Computed values

According to r2SCAN, the Mg-Rh-Pd-In compound Mg3Rh2PdIn3 (P-62m, hexagonal) has an electric field gradient Vzz at Pd of 2.16 ×10²¹ V/m², an EFG asymmetry parameter η at the Pd site of 0.00, an absolute value of the nuclear quadrupole coupling constant of palladium of 34.4 MHz, a highest-frequency Pd NQR line of 10.3 MHz, an electric field gradient Vzz at In of -6.89 ×10²¹ V/m² and an EFG asymmetry parameter η at the In site of 0.65. At the r2SCAN level, the Y-Mg-Ga compound Y5Mg4Ga (P4/mmm, tetragonal) shows an electric field gradient Vzz at Ga of -2.79 ×10²¹ V/m², an EFG asymmetry parameter η at the Ga site of 0.00, an absolute value of the nuclear quadrupole coupling constant of gallium of 11.6 MHz and a highest-frequency Ga NQR line of 5.78 MHz.